Computed values

1. Zn2InSb2 (P-3m1), (11-20) surface, 8.6 Å film: DFT (PBEsol) surface energy 0.48 J/m2
2. Ca$_2$Cu$_3$ZnGe$_4$ (P$\bar{4}$m2): DFT-LDA density of states within about 0.4 eV of the Fermi level 0.326 states/eV per atom
3. AgAlSiTeSe$_3$ (P1): HSE06 hybrid DFT volume 26.5 Å³/atom
4. La2MnRh3Sb4 (P-4m2), neutral Sb vacancy (site 3 of 3), 30-atom cell: DFT (PBEsol) mean outward shift of the defect site's first shell of neighbours -0.749 Å, largest shift of a host atom 1.534 Å
5. Mo$_2$Re$_2$S$_5$TeSe$_2$ (Pm): HSE06+D3(BJ) energy of formation -0.60 eV/atom
6. BaPt$_2$P$_3$ (P2$_1$/c), $\mathrm{Pd_{Pt}}$ center (site 1 of 3), 1 in every 8 substituted: HSE06 hybrid DFT theoretical widest gap near the Fermi level 0.489 eV, theoretical gap between filled and empty levels 0.489 eV
7. V$_4$AuSiC$_2$ (P$\bar{6}$m2): vdW-DF-C09 (remark: doubtful: it includes the strain energy of another functional's geometry) energy of formation -0.54 eV/atom
8. Hf$_5$Fe$_4$Pd(101) (P4/mmm), d$_{slab}$ = 9.1 Å: HSE06 hybrid DFT density of states within about 0.2 eV of the Fermi level 0.449 states/eV per atom, largest spin moment on one atom 2.601 μB
9. Ga$_5$N$_2$P$_3$(100) (Imm2), d$_{slab}$ = 5.4 Å: HSE06 hybrid DFT theoretical band gap 1.49 eV
10. ordered Mo$_{0.5}$W$_{0.5}$O$_3$ (P4mm): PET-OMAD-S (machine-learned potential) (remark: doubtful: the cell and its end members may not have kept one structure) energy of mixing from WO3 and MoO3 in the P4/nmm structure 2.872 meV/atom
11. WMoSSe3 (Pm), sheet, 2 layers: r2SCAN meta-GGA theoretical band gap 1.17 eV
12. Pb$_4$AtI$_7$ (Cm): HSE06 hybrid DFT theoretical band gap 2.83 eV
13. Mg$_7$Sn (I4/mmm): DFT (PBEsol) bulk modulus 41 GPa
14. BeZnGe2As4 (I-42m): PET-MAD-S 1.6 (machine-learned potential) lowest optical phonon at the zone centre (negative if imaginary) 88.96 cm⁻¹
15. MgSn$_2$O$_3$ (Pmmn), two-dimensional structure, 1L nanosheet: HSE06+D3 theoretical band gap 3.41 eV
16. Ta$_3$Ni$_4$ (I4/mmm): MACE-MPA-0 (machine-learned potential) elastic constant C44 89.34 GPa, Poisson's ratio (Hill average) 0.314, longitudinal speed of sound in a polycrystal 4.508 km/s, transverse speed of sound in a polycrystal 2.349 km/s, elastic Debye temperature 324.5 K
17. Mg$_{14}$InBi (P4/mmm), neutral $\mathrm{V_{Mg}}$ center (site 5 of 5), periodic cell with 32 atoms: r2SCAN meta-GGA mean outward shift of the defect site's first shell of neighbours -0.030 Å, largest shift of a host atom 0.079 Å
18. Y$_2$GaSi$_2$ (P4/mbm), neutral $\mathrm{V_{Ga}}$ center, periodic cell with 30 atoms: HSE06 hybrid DFT density of states within about 0.4 eV of the Fermi level 0.294 states/eV per atom
19. InGa$_3$TeSe$_3$ (P3m1), $\mathrm{Cl_{Se}}$ center (site 2 of 3), 1 in every 12 substituted: rVV10 (remark: doubtful) net spin moment of the cell 0.106 μB, largest spin moment on one atom 0.010 μB
20. Sn$_2$PtS$_4$Se$_2$ (Cm), two-dimensional structure, 1L nanosheet: r2SCAN+D3(BJ) theoretical band gap 1.34 eV
21. MgRuCoSi (F$\bar{4}$3m): r2SCAN+rVV10 density of states within about 0.4 eV of the Fermi level 0.507 states/eV per atom
22. A15 V3Pt (Pm-3n), Bi substituting for V, 1 in 24: TM density of states within about 0.4 eV of the Fermi level 1.139 states/eV per atom
23. K$_2$W$_2$O$_7$(010) (P2$_1$/c), d$_{slab}$ = 6.9 Å: HSE06 hybrid DFT electron affinity 2.65 eV
24. RhCo$_5$Al$_6$ (P4/mmm), $\mathrm{Sn_{Al}}$ center (site 1 of 3), 1 in every 24 substituted: r2SCAN meta-GGA (remark: doubtful: the cells may be in different spin or electronic states, so their differences needn't come from the stated change) lattice constant a 2.892 Å, lattice constant c 17.02 Å, mean distance from the doped site to its 8 nearest neighbours 2.530 Å, change in volume per atom 2.235 %